{"compound": "γ-CuTi-type TiAg", "system": "vanadium replacing titanium, site fraction 1/16", "method": "GGA-PBEsol", "N(E) within ~0.4 eV of EF [states/eV per atom]": 0.644}